formula & symmetry & functional & result \\
\hline
KZn(HPO₄)(H₂PO₄)·H₂O & P1̄, triclinic & DFT-r2SCAN & calculated energy gap 5.25 eV \\
Zr2FeAu & P4/mmm & DFT-r2SCAN & d$_{NN}$(Zr–Fe) 2.79 angstrom; d$_{NN}$(Zr–Au) 2.97 angstrom \\
Cd2 F6 Pb1 & C2/m, monoclinic & DFT-r2SCAN & d$_{NN}$(Cd–F) 2.17 angstrom; d$_{NN}$(Pb–F) 2.47 angstrom \\
K2 Np3 Rb1 S8 & Cm, monoclinic & r²SCAN+rVV10 & m$_{e}$* 4.10 m_0 \\